Computed values

HSE06 run on a P vacancy near the interface of pseudomorphic In0.5Ga0.5P on GaAs(001), 3.5 Å into the In0.5Ga0.5P from interface 1, at a site bonded to 2 Ga + 2 In (remark: one site in one model; this method missed its lab check; includes rebonding) finished: ε_vert(0→-1) − E_VBM(GaAs) = 1.40 eV, lattice relaxation energy following the vertical 0 → -1 transition = 0.55 eV, ε_vert(-1→0) − E_VBM(GaAs) = 0.21 eV, lattice relaxation energy following the vertical -1 → 0 transition = 0.63 eV, mass-weighted structural difference between the equilibrium geometries in charge states 0 and -1 = 11.3 amu^½ Å